Computed values

A C atom (in CHF2; bonded to H and 2 F, and to O of the surface) of reacted CF2 (turned into CHF2 (with H from the slab, on Hf and O)) on amorphous HfO2 bearing 6.7 OH groups per square nanometer (areal coverage of 0.84 per square nanometer) was studied in r2SCAN ΔSCF on r2SCAN+rVV10 geometries (remark: its lab check passed, but had no case like this; one small patch, and a learned potential made the glass; other products may be lower), where its core-level C 1s binding energy (from the vacuum level of the adsorbate-free surface, calibrated to one measured line) equals 295.07 eV.
A C atom (in a molecule with no bond to the surface; bonded to 3 H and C; one of 3 alike) of intact adsorbed GaEt3 on ruthenium (0001) bearing a complete H adlayer in the fcc positions (areal coverage of 0.99 per square nanometer) was studied in RPBE ΔSCF on r2SCAN+rVV10 geometries (remark: its lab check passed, but had no case like this), where its core-level C 1s binding energy (from the Fermi level, calibrated to one measured line) equals 283.94 eV.
A C atom (in CHMnO2; bonded to H and 2 O) of the adsorbed product of the step O-Mn(EtCp)* + HCOOH → O-Mn(O2CH)* + EtCpH (earlier: Mn(EtCp)2 binds at O-H and loses EtCp as EtCpH) on OH-terminated α-cristobalite SiO2(101) bearing 4.9 single Si–OH groups per square nanometer (areal coverage of 0.61 per square nanometer) was studied in PBEsol ΔSCF on r2SCAN+rVV10 geometries (remark: its lab check passed, but had no case like this; the product may have lower forms; less sure, as electrons probably drifted into a level that the hole pulls down), where its core-level C 1s binding energy (from the vacuum level of the adsorbate-free surface, calibrated to one measured line) equals 294.11 eV.
A C atom (bonded to H, 2 C and La; one of 15 alike) of intact adsorbed LaCp3 on hydroxylated α-Al2O3(0001) surface with 15.3 bridging OH groups per nm² (areal coverage of 0.73 per square nanometer) was studied in HSE06 ΔSCF on r2SCAN+rVV10 geometries (remark: its lab check passed, but had no case like this; less sure, as electrons probably drifted into a level that the hole pulls down), where its core-level C 1s binding energy (from the vacuum level of the adsorbate-free surface, calibrated to one measured line) equals 288.23 eV.
Within PBEsol ΔSCF on r2SCAN+rVV10 geometries, a C atom (bonded to 3 H and C; one of 6 alike) of intact adsorbed SiH2(NHtBu)2 on bare Mo(110) (coverage 0.65 per nm²) (remark: its lab check passed, but had no case like this; at best metastable, as a reacted form is lower) is found to have a core-level C 1s binding energy (from the Fermi level, calibrated to one measured line) of 284.61 eV.
Within PBEsol ΔSCF on r2SCAN+rVV10 geometries, a C atom (in a molecule with no bond to the surface; bonded to 3 H and C; one of 2 alike) of intact adsorbed Ru(EtCp)2 on bare MgO(100) surface (areal coverage of 0.71 per square nanometer) (remark: its lab check passed, but had no case like this) is found to have a core-level C 1s binding energy (from the vacuum level of the adsorbate-free surface, calibrated to one measured line) of 289.45 eV.
Within RPBE ΔSCF on r2SCAN+rVV10 geometries, a C atom (in C7H9Ru; bonded to 3 C and Ru) of the adsorbed product of the step Ru(EtCp)2 → Ru(EtCp)* + EtCp* on pristine Ir(111) (areal coverage of 0.98 per square nanometer) (remark: its lab check passed, but had no case like this; the product may have lower forms) is found to have a core-level C 1s binding energy (from the Fermi level, calibrated to one measured line) of 284.45 eV.
Within RPBE ΔSCF on r2SCAN+rVV10 geometries, a C atom (bonded to 3 H and N; one of 2 alike) of intact adsorbed SiH3(NMe2) on pristine (010) facet of Pnma NiSi (smallest lattice constant b) (areal coverage of 0.89 per square nanometer) (remark: its lab check passed, but had no case like this; the thin slab distorts; the surface is metastable, as it has a lower form) is found to have a core-level C 1s binding energy (from the Fermi level, calibrated to one measured line) of 285.97 eV.
A C atom (bonded to O and 2 C, and to O of the surface) of intact adsorbed acetylacetone (enol) on pristine hexagonal La2O3(0001) (areal coverage of 0.83 per square nanometer) was studied in HSE06 ΔSCF on r2SCAN+rVV10 geometries (remark: its lab check passed, but had no case like this; at best metastable, as a reacted form is lower; a little less sure, as it converged slowly), where its core-level C 1s binding energy (from the vacuum level of the adsorbate-free surface, calibrated to one measured line) equals 292.44 eV.
Within HSE06 ΔSCF on r2SCAN+rVV10 geometries, a C atom (in C4H12InN2; bonded to 3 H and N; C-N 1.44 Å; one of 2 alike) of the adsorbed product of the step O-H* + In(NMe2)3 → O-In(NMe2)2* + HNMe2 on ZnO(0001) (wurtzite, hydroxylated, 5.6 bridging OH/nm²) (areal coverage of 0.92 per square nanometer) (remark: its lab check passed, but had no case like this; the slab has an unscreened polarization field; the slab's own field lowers the top's lines by roughly 0.2 eV against the substrate's; the product may have lower forms) is found to have a core-level C 1s binding energy (from the vacuum level of the adsorbate-free surface, calibrated to one measured line) of 288.40 eV.
A C atom (bonded to O and Co) of intact adsorbed CoCp(CO)2 on bare GaN(10-10) surface (areal coverage of 1.01 per square nanometer) was studied in PBEsol ΔSCF on r2SCAN+rVV10 geometries (remark: its lab check passed, but had no case like this; less sure, as electrons probably drifted into a level that the hole pulls down), where its core-level C 1s binding energy (from the vacuum level of the adsorbate-free surface, calibrated to one measured line) equals 291.90 eV.
Within RPBE ΔSCF on r2SCAN+rVV10 geometries, a C atom (in C2H6N; bonded to 3 H and N; one of 2 alike) of the adsorbed product of the step Ti(NMe2)4 → Ti(NMe2)3* + NMe2* on 0.5 ML O(3-fold hollow)/W(110)-(2×1) (areal coverage of 0.88 per square nanometer) (remark: its lab check passed, but had no case like this; the product may have lower forms) is found to have a core-level C 1s binding energy (from the Fermi level, calibrated to one measured line) of 285.28 eV.
A C atom (in C4H13N2Si; bonded to 3 H and N; one of 4 alike) of the adsorbed product of the step SiH(NMe2)3 → SiH(NMe2)2* + NMe2* on clean Ge(100)-p(2×2) surface with asymmetric dimers (areal coverage of 0.78 per square nanometer) was studied in HSE06 ΔSCF on r2SCAN+rVV10 geometries (remark: its lab check passed, but had no case like this; the product may have lower forms), where its core-level C 1s binding energy (from the vacuum level of the adsorbate-free surface, calibrated to one measured line) equals 290.78 eV.
A C atom (in C4FeO4; bonded to O and Fe; one of 4 alike) of the adsorbed product of the step Fe(CO)5 → Fe(CO)4* + CO on β-Si3N4(0001) with 6.0 NH2 and 6.0 NH per nm² (coverage 0.67 per nm²) was studied in HSE06 ΔSCF on r2SCAN+rVV10 geometries (remark: its lab check passed, but had no case like this; the product may have lower forms; less sure, as electrons probably drifted into a level that the hole pulls down), where its core-level C 1s binding energy (from the vacuum level of the adsorbate-free surface, calibrated to one measured line) equals 291.19 eV.
A C atom (bonded to 2 H, C and Ga; C-C 1.52 Å, C-Ga 2.03 Å) of intact adsorbed GaEt3 on hydroxylated monoclinic ZrO2 (-111) facet with 4.5 μ-OH groups per nm² (areal coverage of 0.75 per square nanometer) was studied in HSE06 ΔSCF on r2SCAN+rVV10 geometries (remark: its lab check passed, but had no case like this; a bond of the surface opens), where its core-level C 1s binding energy (from the vacuum level of the adsorbate-free surface, calibrated to one measured line) equals 288.39 eV.
A C atom (in C10H8Mg; bonded to 2 C and Mg, and to 3 Ta of the surface; one of 2 alike) of reacted MgCp2 (split into C10H8Mg (on Ta) and 2 × H (on Ta)) on pristine Ta(110) (areal coverage of 0.81 per square nanometer) was studied in r2SCAN ΔSCF on r2SCAN+rVV10 geometries (remark: its lab check passed, but had no case like this; other products may be lower), where its core-level C 1s binding energy (from the Fermi level, calibrated to one measured line) equals 283.64 eV.
A C atom (bonded to 3 H and O) of intact adsorbed MeOH on pristine Pt(111) (areal coverage of 0.94 per square nanometer) was studied in r2SCAN ΔSCF on r2SCAN+rVV10 geometries, where its core-level C 1s binding energy (from the Fermi level, calibrated to one measured line) equals 285.73 eV.
Within HSE06 ΔSCF on r2SCAN+rVV10 geometries, a C atom (in C2H6Ga; bonded to 3 H and Ga; one of 2 alike) of the adsorbed product of the step O-H* + GaMe3 → O-GaMe2* + CH4 on Si(100)-(2×1), with one OH and one H on each dimer, and every OH on the same side of the row (coverage 0.85 per nm²) (remark: its lab check passed, but had no case like this; the surface is metastable, as it has a lower form; the product may have lower forms) is found to have a core-level C 1s binding energy (from the vacuum level of the adsorbate-free surface, calibrated to one measured line) of 288.36 eV.
Within RPBE ΔSCF on r2SCAN+rVV10 geometries, a C atom (bonded to 3 H and Si; one of 2 alike) of intact adsorbed SiMe2(NMe2)2 on pristine Al(111) (areal coverage of 0.91 per square nanometer) (remark: its lab check passed, but had no case like this; the hole is probably overscreened in this small cell) is found to have a core-level C 1s binding energy (from the Fermi level, calibrated to one measured line) of 285.04 eV.